Computed values

At the r2SCAN level, a (100)-oriented surface of MgAg2GeTe4 in #121 (6.3 Å film) shows a surface formation energy of 0.20 J/m².
According to r2SCAN, a (10-10)-oriented surface of MoNiAs in #189 (5.2 Å film) has a theoretical VBM–CBM gap of 0.00 eV.
At the r2SCAN+rVV10 level, Hf2Ti2Cr3N7 in #160 (remark: doubtful: it includes the strain energy of another functional's geometry) shows a ΔH_f of -1.49 eV per atom.
According to r2SCAN, CoAu5In4 in #8 has a theoretical VBM–CBM gap of 0.00 eV.
According to HSEsol, the (100) surface of BaHAt in P4/nmm (11.8 Å film) has a theoretical VBM–CBM gap of 3.60 eV.
At the PBEsol level, K4Cu8Nb4TeSe15 in Cm shows a theoretical largest energy gap near the Fermi level of 1.353 eV and a theoretical energy gap between occupied and unoccupied states of 1.353 eV.
At the SOGGA11 level, Si substituting for Al in Ag4Zn2Al in Cmmm (1 in 4) (remark: doubtful) shows a DOS within ~0.4 eV of E_F of 0.269 states/eV per atom.
According to MS1, a neutral Cd vacancy defect in CdFe2O4 in #141 (28-atom cell) (remark: doubtful) has a cell spin magnetic moment of 0.159 μB and a maximum site-projected spin moment of 3.974 μB.
At the HSE06 level, Sc5Ru4Pt in #123 shows a DOS within ~0.2 eV of E_F of 0.379 states/eV per atom.
At the r2SCAN level, ordered Sr0.5Ca0.5SnTe2 in #10 shows a V/N of 34.3 Å3/atom.
According to HSE06, a neutral Te vacancy in Zn4S3Te in P-4m2 (32-atom cell, from the pure elements) (remark: doubtful: it includes the strain energy of another functional's geometry) has an E_form of 2.74 eV.
According to TM, a sheet of NbOBr2 in P-1 (1 layer) (remark: doubtful) has a reciprocal of the direction-averaged inverse hole effective mass of 5.294 m_e.
According to r2SCAN+rVV10+SOC, a (110)-oriented surface of Pt5Al in #123 (9.8 Å film) has a DOS within ~0.2 eV of E_F of 0.991 states/eV per atom.
At the PBEsol+D3(BJ) level, CuAl2AsSe2 in #119 (remark: doubtful: it includes the strain energy of another functional's geometry) shows a ΔH_f of -0.43 eV per atom.
According to PET-OMat-S (machine-learned potential), RhCo in P4mm has a V/N of 12.6 Å3/atom.
At the PET-OMAD-S (machine-learned potential) level, Cd4LaLi in #51 shows a bulk modulus K of 47 GPa.
At the r2SCAN level, a (100)-oriented surface of MgZr in #129 (9.2 Å film) shows a ⟨d_NN⟩ of 3.029 angstrom, a slab thickness between the outermost nuclei of 7.681 angstrom and a smallest interatomic separation of 2.954 angstrom.
According to LAK, Ga substituting for As (6-fold site) in alpha-As2Te3 in C2/m (1 in 12) (remark: doubtful: it includes the strain energy of another functional's geometry) has a substitution energy of -0.53 eV.
At the rev-vdW-DF2 level, In substituting for Si (9-fold site) in ScRh3Si7 in R-3c (1 in 28) (remark: doubtful: it includes the strain energy of another functional's geometry) shows a substitution energy of 0.95 eV.
At the HSE06 level, a (110)-oriented surface of Pb5SnS6 in #10 (7.2 Å film) shows an electron affinity χ of 3.86 eV.
According to HISS+SOC, a (110)-oriented surface of Ba2CaSeO6 in #225 (8.7 Å film) has a valence band maximum below the vacuum level of 6.61 eV.
At the PBEsol level, a substitutional N impurity at the Se site (next to 2 Cu and 2 Ge) in orthorhombic Cu2GeSe3 (1 in 15) (remark: doubtful: it relaxed to a cell whose proportions differ from the given one's by over 8%) shows a DOS within ~0.4 eV of E_F of 0.271 states/eV per atom.
At the r2SCAN+rVV10 level, a sheet of Pb2ZnO2Cl2 in C2/m (2 layers) shows a valence band maximum below the vacuum level of 5.87 eV.
According to PBEsol, a substitutional S impurity at the N site in Ti4InGeN2 in #187 (1 in 8) has a substitution energy of 2.27 eV.